Simulation summary

ordered Ba0.5Sr0.5TiO3 (space group P4/mmm, No. 123) was studied in SevenNet-l3i5 (machine-learned potential), where its volume equals 12.7 Å³ per atom. Zn3Na2Te4 (space group P-43m, No. 215) (-0.5% biaxial strain in the (111) plane) was studied in DFT (LDA), where its volume equals 28.3 Å³ per atom.